rVV10 run on ordered InSe0.75S0.25 (space group P-3m1, trigonal), neutral selenium vacancy (site 2 of 3), 48 atoms per supercell, pure elements as reference finished: E_form = 2.05 eV
r2SCAN run on F6GeLi2 (space group P42/mnm, tetragonal), platinum replacing lithium, 1 of 8 replaced finished: total spin magnetic moment of the cell = 1 μ_B, highest spin moment of any atom = 0.744 μ_B
PET-OMat-S (machine-learned potential) run on RuTa4W (space group P4/mmm, tetragonal) finished: formation energy per atom = -0.22 eV atom⁻¹
PBEsol run on Sc2FeC2 (space group C2/m), (010) surface, 9.2 Å film finished: WF = 3.79 eV
PBEsol run on ordered Pd2PtAl0.5In0.5 (space group I4/mmm, tetragonal) finished: mean atomic volume = 15.1 Å3/atom
optB88-vdW run on ordered PtSe1.2Te0.8 (space group P-3m1, trigonal), phosphorus replacing tellurium (site 2 of 2), 1 of 12 replaced finished: D(E) averaged from about 0.4 eV below to about 0.4 eV above E_F = 0.339 states/eV per atom
r2SCAN run on Al2CuY (space group C2/m, monoclinic), neutral aluminum vacancy, 36 atoms/cell finished: D(E) averaged from about 0.4 eV below to about 0.4 eV above E_F = 0.497 states/eV per atom
SevenNet-l3i5 (machine-learned potential) run on IrNb (space group Pmma, orthorhombic), magnesium replacing niobium (site 2 of 2), 1 of 12 replaced finished: substitution energy E_sub = 0.21 eV
HSE06 run on Nb3V8Zr (space group P3m1, trigonal), neutral niobium vacancy (next to 4 Nb and 12 V), 36 atoms/cell finished: D(E) averaged from about 0.4 eV below to about 0.4 eV above E_F = 0.891 states/eV per atom
PET-OMat-S (machine-learned potential) run on CoLa8Rh5 (space group I-4, tetragonal), ruthenium replacing rhodium (site 1 of 2), 1 of 10 replaced finished: substitution energy E_sub = 1.19 eV
r2SCAN run on (001) Ru2Si surface (space group C2/m, monoclinic), 10.8 Å thick film finished: D(E) averaged from about 0.2 eV below to about 0.2 eV above E_F = 0.657 states/eV per atom
r2SCAN run on β-CCuNS (space group P63mc, hexagonal), rhenium replacing copper, 1 of 8 replaced finished: substitution energy E_sub = 3.95 eV